[DFT-PBEsol] TaWMoP3 in Amm2, no. 38, +1.2% uniaxial strain along [100]: a = 3.253 Å, unit-cell edge length b = 3.223 Å, c = 16.78 Å, ρ = 10.45 g/cm^3, mean nearest-neighbor separation = 2.466 Å, shortest center-to-vertex distance in the W coordination polyhedron = 2.458 Å
[DFT-PBE] Fe2Co2Pd3Ni in P2/m, no. 10, +0.8% biaxial strain in the (001) plane: a = 4.623 Å, unit-cell edge length b = 2.666 Å, c = 8.677 Å, ρ = 9.581 g/cm^3, mean nearest-neighbor separation = 2.581 Å, shortest center-to-vertex distance in the Co coordination polyhedron = 2.544 Å